Simulation summary

r2SCAN meta-GGA predicts that Ni3Ga2Al in No. 164 has a plasma frequency of 7.10 eV, a rms Fermi velocity of 7.60 ×10⁵ m/s, a resistivity times mean free path of 7.55 ×10⁻¹⁶ Ω m², a lowest plasma frequency of 7.09 eV, a highest plasma frequency of 7.12 eV and a resistivity times mean free path along best axis of 7.51 ×10⁻¹⁶ Ω m².
In experiments on Na (bcc, Im-3m), the plasma energy is 5.71 eV (optical). r2SCAN meta-GGA gives sodium (Na) in No. 194 a plasma frequency of 6.07 eV, a rms Fermi velocity of 10.9 ×10⁵ m/s, a resistivity times mean free path of 14.4 ×10⁻¹⁶ Ω m², a lowest plasma frequency of 5.93 eV, a highest plasma frequency of 6.14 eV and a resistivity times mean free path along best axis of 14.1 ×10⁻¹⁶ Ω m².
r2SCAN meta-GGA predicts that Au7In2Ge2 in No. 12 has a plasma frequency of 4.94 eV, a rms Fermi velocity of 8.04 ×10⁵ m/s, a resistivity times mean free path of 17.4 ×10⁻¹⁶ Ω m², a lowest plasma frequency of 4.50 eV, a highest plasma frequency of 5.59 eV and a resistivity times mean free path along best axis of 14.0 ×10⁻¹⁶ Ω m².
r2SCAN meta-GGA gives LaZn2Ga2 in No. 129 a plasma frequency of 4.99 eV, a rms Fermi velocity of 8.00 ×10⁵ m/s, a resistivity times mean free path of 16.5 ×10⁻¹⁶ Ω m², a lowest plasma frequency of 4.22 eV, a highest plasma frequency of 5.33 eV and a resistivity times mean free path along best axis of 14.9 ×10⁻¹⁶ Ω m².